Formula & Symmetry & Case & Functional & Remark & Result \\
\hline
Mo$_{2}$W$_{5}$Nb & I4/mmm, No. 139 & neutral antisite niobium on the molybdenum sublattice (Nb$_\text{Mo}$), 32-atom supercell, referenced to the pure elements & r2SCAN+SOC & doubtful: it includes the strain energy of another functional's geometry & formation energy -0.17 eV \\
AgFeKF$_{6}$ & C2, No. 5 & - & HSE06 & - & computed max. energy gap near E$_{F}$ 2.959 eV; computed energy separation between the highest filled and lowest empty states 2.959 eV; maximum local spin moment 4.203 μB \\
1T-VSe$_{2}$ & - & silver dopant on a vanadium site (Ag$_\text{V}$), sublattice concentration 1/9 & HSE06+D3(BJ) & - & total spin magnetic moment of the cell 8.356 μB; maximum local spin moment 1.989 μB \\
AgRh$_{3}$Sr$_{2}$Sb$_{4}$ & P$\bar{4}$m2, No. 115 & ruthenium dopant on a rhodium site (Ru$_\text{Rh}$) (4-fold site), dopant: Ru, 16.7% & mBEEF & - & electronic density of states near the Fermi level (within about 0.4 eV) 0.543 states/eV per atom; spin polarization near E$_{F}$ -1.50 %; maximum local spin moment 0.859 μB \\
BaTeS$_{3}$ & Pnma, No. 62 & (001) slab, thickness t = 22.0 Å & SG4 & doubtful: it includes the strain energy of another functional's geometry & surface energy σ 0.23 J/m² \\
Ba2LaNbO6 & R-3 & - & r²SCAN & - & computed max. energy gap near E$_{F}$ 3.687 eV; computed energy separation between the highest filled and lowest empty states 3.687 eV \\
CoNi3Cu6 & C2 & - & PBEsol & - & electronic density of states near the Fermi level (within about 0.4 eV) 0.840 states/eV per atom; spin polarization near E$_{F}$ -43.73 %; frequency of the highest optical mode at Γ in the computed cell 289.6 1/cm; maximum local spin moment 1.609 μB; formation energy referenced to the Immm phases of Co$_{2}$Cu$_{3}$ and Ni$_{2}$Cu$_{3}$ 6.249 meV/atom \\
tetragonal TiPbO$_{3}$ & - & scandium dopant on a lead site (Sc$_\text{Pb}$), sublattice concentration 1/8 & PBEsol & doubtful & total spin magnetic moment of the cell 0.105 μB; maximum local spin moment 0.013 μB \\
BiZnPd$_{6}$ & P4/mmm, No. 123 & neutral antisite zinc on the bismuth sublattice (Zn$_\text{Bi}$), 32 atoms per supercell & PBEsol & - & electronic density of states near the Fermi level (within about 0.4 eV) 0.775 states/eV per atom \\
MoLu$_{2}$O$_{6}$ & I$\bar{4}$2m, No. 121 & (101) slab, thickness t = 3.9 Å & r²SCAN & - & surface energy σ 0.67 J/m² \\
Pd$_{2}$PtFe & P4/mmm, No. 123 & - & r²SCAN & - & electronic density of states near the Fermi level (within about 0.4 eV) 0.750 states/eV per atom; spin polarization near E$_{F}$ -41.08 %; maximum local spin moment 3.514 μB \\
MgBaO$_{2}$ & Pnma, No. 62 & (010) slab, thickness t = 5.2 Å & PBEsol & - & surface energy σ 1.24 J/m² \\